Simulation summary

r²SCAN predicts that a Ga atom (bonded to 4 O; 3.59 Å from the defect) at an O vacancy holding one H (charge -1; as H on metal; the missing O was bonded to 3 Ga and 1 Zn; nearest metals Ga at 1.6 Å, Ga at 1.7 Å, Ga at 2.3 Å, Zn at 2.6 Å and Ga at 3.4 Å) in amorphous Ga-Zn-O with Ga:Zn = 5:1 (remark: such values missed their lab check; a learned potential made the glass; metals trap two of the electrons) has a quadrupole coupling C_Q of ⁷¹Ga of 31.1 MHz and a field-gradient asymmetry η of 0.11. LAK on r2SCAN geometries predicts that a Ga atom (with a share of the trapped electrons; neighbours O at 1.92, 1.95 and 1.96 Å; H at 2.03 Å; nearest metal Ga at 2.38 Å; 1.36 Å from the defect) at an O vacancy holding one H (charge -1; as H on metal; the missing O was bonded to 3 Ga; nearest metals Ga at 1.4 Å, Ga at 1.9 Å, Ga at 2.0 Å, Ga at 3.2 Å and Ga at 3.5 Å) in amorphous In-Ga oxide (In:Ga = 1:5) (remark: such values missed their lab check; a learned potential made the glass; metals trap two of the electrons, and in HSE06 such forms are almost never as stable as charge +1) has a quadrupole coupling C_Q of ⁷¹Ga of -26.4 MHz and a field-gradient asymmetry η of 0.23. r²SCAN gives a Ga atom (bonded to 4 O; 3.85 Å from the defect) at interstitial H (charge -1; as a hydroxyl; nearest metals Ga at 2.4 Å, Ga at 2.5 Å, Ga at 2.7 Å, Ga at 3.3 Å and Ga at 3.3 Å) in Ga2O3 (amorphous) (remark: such values missed their lab check; a learned potential made the glass; metals trap two of the electrons; includes a lasting rearrangement of the glass) a quadrupole coupling C_Q of ⁷¹Ga of 13.2 MHz and a field-gradient asymmetry η of 0.66. LAK on r2SCAN geometries gives a Ga atom (bonded to 4 O; 3.06 Å from the defect) at interstitial H (charge -1; as a hydroxyl; nearest metals Zn at 2.3 Å, Ga at 2.4 Å, Zn at 2.9 Å, Ga at 2.9 Å and Ga at 3.1 Å) in amorphous Ga-Zn-O with Ga:Zn = 2:1 (remark: such values missed their lab check; a learned potential made the glass; metals trap two of the electrons; includes a lasting rearrangement of the glass) a quadrupole coupling C_Q of ⁷¹Ga of 19.8 MHz.